{"compound": "Al8 Co1 Pt2 Rh3", "space_group": "#8", "method": "r2SCAN", "mean distance from Co to its 11 nearest neighbours [Å]": 2.604, "mean distance from Rh to its 11 nearest neighbours [Å]": 2.657}
{"compound": "PdCo2AuIn6", "space_group": "Pm", "method": "r2SCAN", "mean distance from Co to its 11 nearest neighbours [Å]": 2.822}